{"formula": "KLi2PaBr8", "sg": "C2/m, no. 12", "xc": "r2SCAN+rVV10", "electron density-of-states effective mass [m_e]": 28, "conduction band effective density of states Nc at 300 K [cm^-3]": 3.8e+21, "CB1–CB2 separation [eV]": 0.17, "hole effective mass [m_e]": 3.6, "hole DOS mass mdh [m_e]": 5.0, "VB effective density of states at 300 K [cm^-3]": 2.8e+20}
{"formula": "CaGeTe2", "sg": "R-3m, no. 166", "xc": "r2SCAN+rVV10 shifted to the HSE06 gap", "calculated absorption onset relative to the band gap [eV]": 0.01, "threshold energy for direct absorption of 10 per micrometer [eV]": 2.27, "589 nm absorption coefficient due to k-conserving transitions [per μm]": 1.3, "ideal solar cell efficiency η (thickness L = 0.5 μm, direct absorption) [%]": 20.6}